{"compound": "tetragonal RuIr5(110) slab", "space_group": "P4/mmm", "system": "3.8 Å thick film", "method": "LDA", "density of electronic states g(E) within roughly 0.2 eV on either side of the Fermi level [states/eV per atom]": 1.930}
{"compound": "orthorhombic Y2ScAu(010) slab", "space_group": "Imm2", "system": "7.6 Å thick film", "method": "LDA", "density of electronic states g(E) within roughly 0.2 eV on either side of the Fermi level [states/eV per atom]": 1.806}
{"compound": "cubic CrRh3(111) slab", "space_group": "Pm-3m", "system": "4.3 Å thick film", "method": "LDA", "remark": "doubtful", "density of electronic states g(E) within roughly 0.2 eV on either side of the Fermi level [states/eV per atom]": 1.675}
{"compound": "Ta4FeRh", "space_group": "P4/mcc", "system": "(101) surface, 7.8 Å film", "method": "r2SCAN-L", "density of electronic states g(E) within roughly 0.2 eV on either side of the Fermi level [states/eV per atom]": 1.080}
{"compound": "bcc elemental iron(110) slab", "system": "5.9 Å thick film", "method": "LDA", "density of electronic states g(E) within roughly 0.2 eV on either side of the Fermi level [states/eV per atom]": 1.572, "spin polarization ratio near the Fermi energy [%]": 21.56, "maximum local spin moment [μ_B]": 2.164, "magnetocrystalline anisotropy K per atom (K > 0 for an easy axis) [meV atom⁻¹]": 0.208, "MAE per unit area of the film (positive for easy axis) [mJ/m²]": 1.866, "orbital moment of the most magnetic element [μ_B]": 0.046}
{"compound": "MgScZr", "system": "slab model of the (100) surface, approximately 8 Å thick", "method": "SCAN+rVV10", "density of electronic states g(E) within roughly 0.2 eV on either side of the Fermi level [states/eV per atom]": 0.967}
{"compound": "tetragonal BaVNiP2(100) slab", "space_group": "I-4m2", "system": "7.7 Å thick film", "method": "r2SCAN", "density of electronic states g(E) within roughly 0.2 eV on either side of the Fermi level [states/eV per atom]": 0.403, "spin polarization ratio near the Fermi energy [%]": 16.99, "maximum local spin moment [μ_B]": 1.848}
{"compound": "MgZn2-type ScTc2(10-10) slab", "system": "4.5 Å thick film", "method": "WC", "density of electronic states g(E) within roughly 0.2 eV on either side of the Fermi level [states/eV per atom]": 1.434}
{"compound": "Zr2NbCN2", "space_group": "P-3m1", "system": "(11-20) surface, 9.6 Å film", "method": "r2SCAN", "density of electronic states g(E) within roughly 0.2 eV on either side of the Fermi level [states/eV per atom]": 0.320}
{"compound": "tetragonal Pt8Sb", "space_group": "I4/mmm", "method": "HSE06", "density of electronic states g(E) within roughly 0.2 eV on either side of the Fermi level [states/eV per atom]": 0.786}
{"compound": "orthorhombic SrPtZn(010) slab", "space_group": "Pnma", "system": "8.9 Å thick film", "method": "OFR2", "remark": "doubtful", "density of electronic states g(E) within roughly 0.2 eV on either side of the Fermi level [states/eV per atom]": 0.389}
{"compound": "orthorhombic Ba3Pd2Ga2(100) slab", "space_group": "Immm", "system": "4.3 Å thick film", "method": "PBEsol", "density of electronic states g(E) within roughly 0.2 eV on either side of the Fermi level [states/eV per atom]": 0.819}